RuZr5Ba24O36(11-20) (space group P-3, No. 147)
functional: DFT (r2SCAN)
ionization energy: 2.2 eV

Y3C2 (space group P-3m1)
functional: r2SCAN+D4
net magnetic moment: 0.0 μB/atom

In2Eu2Ca2N (space group I4_1/amd, No. 141), neutral N vacancy (V(N))
functional: DFT (r2SCAN)
change of the net moment by a vacancy: 1.3 μB

TiPb3O5 (space group P2_1, No. 4)
functional: r2SCAN+rVV10
volume: 17 Å³/atom

zircon-type TbAsO4
functional: DFT (r2SCAN)
density: 6.23 g/cm³
energy above competing phases: -236 meV/atom

Ga2PdY (space group Cmcm, No. 63)
functional: r2SCAN+rVV10
volume: 18 Å³/atom

BeZn7Cu16Ge8S32(221) (space group P-42m, No. 111)
functional: DFT (r2SCAN)
remark: may be polar
surface energy: 0.6 J/m2

Ga2Te3 (space group Cc, No. 9), neutral Ga vacancy (V(Ga)), Ga-rich
functional: DFT (r2SCAN)
formation energy: 2.0 eV

CdBaS2(001) (space group Pnma, No. 62)
functional: HSE06, as a correction to r2SCAN+rVV10
remark: about 1.6 eV less on a face of like energy
ionisation energy by HSE06: 6.46 eV
electron affinity by HSE06: 3.82 eV

Ti4N(010) (space group Cmmm, No. 65)
functional: DFT (r2SCAN)
work function: 3.9 eV

WP2 (space group Cmc2_1, No. 36), compare: structure
functional: BEEF-vdW against the same structure relaxed again
energy in BEEF-vdW above the lower structure in its try's report: -6 meV per atom

Rb2CsSb2Cl9 (space group P-3m1, No. 164)
functional: r2SCAN+rVV10
density: 3.30 g/cm³
energy above competing phases: 7 meV/atom
cohesive energy: 3.09 eV/atom

Na3BiNi2O6 (space group C2/m)
functional: r2SCAN+U
formation energy: -1.5 eV/atom

In4CdSb4Se (space group R3m, No. 160)
functional: the study of doping limits (r2SCAN+rVV10, against HSE06's band edges)
n-type doping limit below the conduction-band bottom: -0.362 eV
p-type doping limit above the valence-band top: -0.18 eV

NaAgO (space group I4/mmm), neutral O vacancy, O-rich
functional: hybrid DFT (HSE06)
formation energy: 2.7 eV

Al4AgCu15 (space group P4/mmm, No. 123)
functional: DFT (r2SCAN)
volume: 12 Å³/atom

Ba2Ti11O24 (space group P1)
functional: the study of doping limits (r2SCAN, against HSE06's band edges)
n-type doping limit below the conduction-band bottom: 0.17 eV
p-type doping limit above the valence-band top: 2.52 eV

PbP7 (space group P2_1/c, No. 14)
functional: DFT (r2SCAN)
net magnetic moment: 0.0 μB/atom

Y3C (space group R-3m, No. 166)
functional: r2SCAN+D4
remark: the magnetic order is undecided
largest atomic moment: 0.22 μB
magnetisation: 0.07 T
size of the spin polarisation at Fermi level: 23 %

KC3O4N3 (space group C2/m, No. 12)
functional: r2SCAN+rVV10
bulk modulus: 29 GPa

RuCoNb(301) (space group Imma, No. 74)
functional: DFT (r2SCAN)
surface energy: 2.6 J/m2

ordered Mg0.5Zn0.5S (space group P-4m2, No. 115)
functional: r2SCAN+rVV10
density: 3.06 g/cm³
energy above competing phases: 46 meV/atom
cohesive energy: 3.70 eV/atom

CdI2-type SnSe2
functional: G0W0 with spin-orbit coupling
calculated band gap: 1.1 eV
experimental value: band gap 0.97 eV (trigonal, indirect)

Ga17Ca18BSe18S27 (space group P3m1, No. 156)
functional: hybrid DFT (HSE06)
calculated band gap: 1.9 eV